compound, system, functional, remark, result
pristine (100) surface of TiN, "bis(ethylbenzene)molybdenum adsorbed on a full inhibitor layer of acetylacetone (enol) (bound by Hacac → C5H7O2* + ½ H2; 3.4 per nm²), at a gas pressure of 10 Pa, in a 1.78 nm² simulation cell", transition-state theory on optB88-vdW//r2SCAN+rVV10, not checked against measurements; with estimated vibrations, "log10(equilibrium coverage) of the molecularly adsorbed species at 250 °C, as a fraction of sites and with reactions neglected -6.9"
amorphous Si3N4 with 4.3 NH2 and 4.3 NH per nm², "2,2,6,6-tetramethyl-3,5-heptanedione (enol) adsorbed, 2.33 nm² cell, gas at 10 Pa", transition-state theory on r2SCAN+rVV10, not checked against measurements; one patch of a glass that a learned potential made; the slab has a lower form, "log10(equilibrium coverage) of the molecularly adsorbed species at 250 °C, as a fraction of sites and with reactions neglected -6.7"
amorphous WO3 with 4.1 OH per nm² (a model of tungsten's native oxide), "tricarbonyl(trimethylenemethane)ruthenium adsorbed on a full inhibitor layer of acetic acid (bound by AcOH + OH* → C2H3O2* + H2O; 3.4 per nm²), 1.46 nm² cell, gas at 10 Pa", transition-state theory on HSE06-D3(BJ)//r2SCAN+rVV10, not checked against measurements; one patch of a glass that a learned potential made; with estimated vibrations, "log10(equilibrium coverage) of the molecularly adsorbed species at 250 °C, as a fraction of sites and with reactions neglected -7.2"
clean Ru(0001), "dicarbonyl(cyclopentadienyl)(ethyl)ruthenium adsorbed on a full inhibitor layer of (dimethylamino)trimethylsilane (bound by SiMe3(NMe2) → SiC5H14N* + ½ H2; 1.9 per nm²), less one molecule per cell,, at a gas pressure of 10 Pa, in a 1.57 nm² simulation cell", transition-state theory on rev-vdW-DF2//r2SCAN+rVV10, not checked against measurements; with estimated vibrations, "log10(equilibrium coverage) of the molecularly adsorbed species at 250 °C, as a fraction of sites and with reactions neglected 0.0"
clean Pt(111), "HfCl4 adsorbed on a full inhibitor layer of (dimethylamino)trimethylsilane (bound by SiMe3(NMe2) → SiC5H14N* + ½ H2; 1.8 per nm²), less one molecule per cell,, at a gas pressure of 10 Pa, in a 1.67 nm² simulation cell", transition-state theory on optB88-vdW//r2SCAN+rVV10, not checked against measurements; with estimated vibrations, "log10(equilibrium coverage) of the molecularly adsorbed species at 250 °C, as a fraction of sites and with reactions neglected 0.0"
amorphous HfO₂ with 6.7 OH per 100 Å² of surface, "methanethiol adsorbed, at a gas pressure of 10 Pa, in a 1.19 nm² simulation cell", transition-state theory on r2SCAN+rVV10, not checked against measurements; one patch of a glass that a learned potential made, "log10(equilibrium coverage) of the molecularly adsorbed species at 250 °C, as a fraction of sites and with reactions neglected -4.7"
clean Mo(110), "Mo(CO)6 adsorbed on a full inhibitor layer of 1,3-dimethylimidazol-2-ylidene (bound by IMe → C5H7N2* + ½ H2; 2.6 per nm²), less one molecule per cell,, at a gas pressure of 10 Pa, in a 1.54 nm² simulation cell", transition-state theory on rev-vdW-DF2//r2SCAN+rVV10, not checked against measurements; with estimated vibrations, "log10(equilibrium coverage) of the molecularly adsorbed species at 250 °C, as a fraction of sites and with reactions neglected -10.5"
"amorphous Ta2O5 with 4.7 OH per nm², carrying the product of O-H* + Ru(tmm)(CO)3 → O-Ru(CO)3(tmm·H)*", "H2 adsorbed, 1.27 nm² cell, gas at 10 Pa", transition-state theory on optB88-vdW//r2SCAN+rVV10, not checked against measurements; one patch of a glass that a learned potential made; the slab has a lower form, "log10(equilibrium coverage) of the molecularly adsorbed species at 250 °C, as a fraction of sites and with reactions neglected -5.4"
bare Cu(111), "RuO4 adsorbed on a full inhibitor layer of benzenethiol (bound by PhSH → C6H5S* + ½ H2; 5.4 per nm²), less one molecule per cell,, 1.48 nm² cell, gas at 10 Pa", transition-state theory on optB88-vdW//r2SCAN+rVV10, "not checked against measurements; it binds more strongly between the inhibitors; the adsorbed precursor is ionized, so this holds only at about one per cell; with estimated vibrations", "log10(equilibrium coverage) of the molecularly adsorbed species at 250 °C, as a fraction of sites and with reactions neglected -4.1"
"bare cubic TaN(100), distorted", "methoxo(methyl)bis(methylcyclopentadienyl)hafnium adsorbed, at a gas pressure of 10 Pa, in a 1.54 nm² simulation cell", transition-state theory on r2SCAN+rVV10, not checked against measurements; a structure isn't fully relaxed; its electronic state is in doubt; the ideal slab's distortion is peculiar to this cell, "log10(equilibrium coverage) of the molecularly adsorbed species at 250 °C, as a fraction of sites and with reactions neglected 0.0"
amorphous SiO₂ with 4.1 OH per 100 Å² of surface, "tetrakis(dimethylamido)molybdenum adsorbed on a full inhibitor layer of (dimethylamino)trimethylsilane (bound by SiMe3(NMe2) + H* → SiC3H9* + C2H7N; 2.8 per nm²), at a gas pressure of 10 Pa, in a 1.45 nm² simulation cell", transition-state theory on r2SCAN+rVV10, not checked against measurements; one patch of a glass that a learned potential made; the slab has a lower form; with estimated vibrations, "log10(equilibrium coverage) of the molecularly adsorbed species at 250 °C, as a fraction of sites and with reactions neglected -10.7"
Si(100)-(2×1) with H-Si-Si-H surface dimers (one H per dimer atom), "butanethiol adsorbed, at a gas pressure of 10 Pa, in a 1.18 nm² simulation cell", transition-state theory on r2SCAN+rVV10, not checked against measurements, "log10(equilibrium coverage) of the molecularly adsorbed species at 250 °C, as a fraction of sites and with reactions neglected -9.8"
(3 NH₂ + 1 NH₃) per 4 top Al atoms on AlN(0001), "(2,4-dimethylpentadienyl)(ethylcyclopentadienyl)ruthenium adsorbed, at a gas pressure of 10 Pa, in a 1.00 nm² simulation cell", transition-state theory on HSE06-D3(BJ)//r2SCAN+rVV10, not checked against measurements; crowded by its periodic images; the polar slab has an unscreened field, "log10(equilibrium coverage) of the molecularly adsorbed species at 250 °C, as a fraction of sites and with reactions neglected -6.6"
clean W(110), "MoCl5 adsorbed on a full inhibitor layer of butylamine (bound by BuNH2 → C4H10N* + ½ H2; 6.1 per nm²), at a gas pressure of 10 Pa, in a 1.48 nm² simulation cell", transition-state theory on optB88-vdW//r2SCAN+rVV10, "not checked against measurements; each molecule is taken to wait as the bound ion; the adsorbed precursor is ionized, so this holds only at about one per cell; with estimated vibrations", "log10(equilibrium coverage) of the molecularly adsorbed species at 400 °C, as a fraction of sites and with reactions neglected -2.4"
amorphous Al₂O₃ with 7.2 OH per 100 Å² of surface, "Mo(CO)6 adsorbed on a full inhibitor layer of butanoic acid (bound by nPrCOOH + OH* → C4H7O2* + H2O; 4.5 per nm²), less one molecule per cell,, at a gas pressure of 10 Pa, in a 1.11 nm² simulation cell", transition-state theory on rev-vdW-DF2//r2SCAN+rVV10, not checked against measurements; one patch of a glass that a learned potential made; the reference layer relaxed to a lower form; the slab has a lower form; with estimated vibrations, "log10(equilibrium coverage) of the molecularly adsorbed species at 250 °C, as a fraction of sites and with reactions neglected -7.1"
"4H-SiC(0001), with one OH on each top Si atom", "Mo(CO)6 adsorbed, 0.98 nm² cell, gas at 10 Pa", transition-state theory on HSE06-D3(BJ)//r2SCAN+rVV10, not checked against measurements; on the hexagonally stacked one of this polytype's two terraces, "log10(equilibrium coverage) of the molecularly adsorbed species at 250 °C, as a fraction of sites and with reactions neglected -9.3"
amorphous MoO3 with 4.1 OH per nm² (a model of molybdenum's native oxide), "MoO2Cl2 adsorbed on a full inhibitor layer of 3-hexyne (bound by hexyne + H* → C6H11*; 2.7 per nm²), less one molecule per cell,, 1.46 nm² cell, gas at 10 Pa", transition-state theory on HSE06-D3(BJ)//r2SCAN+rVV10, not checked against measurements; one patch of a glass that a learned potential made; with estimated vibrations, "log10(equilibrium coverage) of the molecularly adsorbed species at 400 °C, as a fraction of sites and with reactions neglected -8.3"
amorphous TiO2 with 4.1 OH per nm², "tricarbonyl(trimethylenemethane)ruthenium adsorbed on a full inhibitor layer of pyridine (bound by pyridine + H* → C5H6N*; 1.4 per nm²), 1.46 nm² cell, gas at 10 Pa", transition-state theory on optB88-vdW//r2SCAN+rVV10, not checked against measurements; one patch of a glass that a learned potential made; the reference layer relaxed to a lower form; with estimated vibrations, "log10(equilibrium coverage) of the molecularly adsorbed species at 250 °C, as a fraction of sites and with reactions neglected -6.1"
"hydroxylated monoclinic ZrO2(-111), with 4.5 bridging OH per nm², carrying the product of O-H* + MoO2Cl2 → O-MoO2Cl* + HCl", "H2 adsorbed, at a gas pressure of 10 Pa, in a 1.33 nm² simulation cell", transition-state theory on ωB97M-V//r2SCAN+rVV10, not checked against measurements; the precursor's own reaction is doubtful, "log10(equilibrium coverage) of the molecularly adsorbed species at 250 °C, as a fraction of sites and with reactions neglected -7.7"
bare C54-TiSi2(001), "bis(cyclopentadienyl)dihydridomolybdenum adsorbed, 1.57 nm² cell, gas at 10 Pa", transition-state theory on r2SCAN+rVV10, not checked against measurements; the adsorbed molecule has a nearly broken bond; the slab has a lower form, "log10(equilibrium coverage) of the molecularly adsorbed species at 250 °C, as a fraction of sites and with reactions neglected 0.0"
Cu₂O(100) with 5.6 bridging OH/nm² (model of native copper oxide), "bis(ethylcyclopentadienyl)ruthenium adsorbed on a full inhibitor layer of acetylacetone (enol) (bound by Hacac + OH* → C5H7O2* + H2O; 2.8 per nm²), at a gas pressure of 10 Pa, in a 1.43 nm² simulation cell", transition-state theory on r2SCAN+rVV10, not checked against measurements; with estimated vibrations, "log10(equilibrium coverage) of the molecularly adsorbed species at 250 °C, as a fraction of sites and with reactions neglected -9.0"